DFT results

monoclinic PtPdNi2SiGe3 (space group Pm), uniaxial [001] strain of -0.8% / DFT-r2SCAN / distance from germanium to the furthest atom in its first coordination sphere 2.776 Å / mean transverse strain ε_trans 0.269 %
orthorhombic Mg2Ge (space group Pnma), (001)-plane biaxial strain: -1.6% / DFT-r2SCAN / distance from germanium to the furthest atom in its first coordination sphere 3.059 Å / out-of-plane strain normal to (001) 0.691 %
Mn2SiGe (space group P21), +1.6% biaxial strain in the (001) plane / DFT-PBEsol / distance from germanium to the furthest atom in its first coordination sphere 2.875 Å / out-of-plane strain normal to (001) -0.940 %
orthorhombic Ti2MoGe2Si4 (space group C222) / DFT-r2SCAN / distance from germanium to the furthest atom in its first coordination sphere 2.763 Å
Sn2Ge3Se2Te3 (space group Imm2), +1.5% uniaxial strain along [001] / DFT-r2SCAN / distance from germanium to the furthest atom in its first coordination sphere 3.630 Å / mean transverse strain ε_trans -0.277 %
CGeSi3 (space group C2/m), at 4 GPa / DFT-PBEsol / distance from germanium to the furthest atom in its first coordination sphere 2.055 Å / dilatation ΔV/V -3.399 %
orthorhombic Ge2Si11C (space group Imm2) / DFT-r2SCAN / distance from germanium to the furthest atom in its first coordination sphere 2.362 Å
triclinic ordered Sn1.5Ge1.5Cl8 (space group P1) / r²SCAN+rVV10 / distance from germanium to the furthest atom in its first coordination sphere 2.490 Å
ZrNb2Ti3Ge2Si (space group Amm2), -2.4% biaxial strain in the (010) plane / DFT-r2SCAN / distance from germanium to the furthest atom in its first coordination sphere 2.809 Å / out-of-plane strain normal to (010) 1.717 %
PdGe2 (space group Cmce), +4.5% uniaxial strain along [001] / DFT-r2SCAN / distance from germanium to the furthest atom in its first coordination sphere 2.701 Å / mean transverse strain ε_trans -1.432 %
monoclinic ordered ZrPtSn0.25Ge0.25Si0.5 (space group Pm), uniaxial [001] strain of +2.4% / DFT-HSE06 / distance from germanium to the furthest atom in its first coordination sphere 2.765 Å / mean transverse strain ε_trans -0.684 %
orthorhombic Ge7C (space group Pmm2), (010)-plane biaxial strain: +1% / DFT-r2SCAN / distance from germanium to the furthest atom in its first coordination sphere 2.518 Å / out-of-plane strain normal to (010) -0.380 %